DFT results

- K2TeSe2 (space group Pmmn): r2SCAN V/N 32 A^3/atom
- SnCaS3 (space group R-3): r²SCAN+rVV10 V/N 24 A^3/atom
- HfCuLiSe3 (space group Cmc2_1): r2SCAN V/N 21 A^3/atom
- Mo2P3 (space group P6_3/mmc): r2SCAN V/N 16 A^3/atom
- Al2La3Ge2 (space group Immm): r2SCAN V/N 26 A^3/atom
- CsBO4H4 (space group P4/n), ISPIN = 1: r2SCAN V/N 11 A^3/atom
- LiNa6P5O16 (space group Cc): r²SCAN+rVV10 V/N 13 A^3/atom
- CsMoO3(IO3) (space group Pna21): r2SCAN V/N 17 A^3/atom
- Hg2La2I (space group P6_3/mmc): r²SCAN+rVV10 V/N 32 A^3/atom
- KCsSe3 (space group Cmc2_1): r²SCAN+rVV10 V/N 34 A^3/atom
- YSi (space group Pnma): r2SCAN V/N 23 A^3/atom
- Ga3Li2 (space group P4/mbm): PBEsol V/N 17 A^3/atom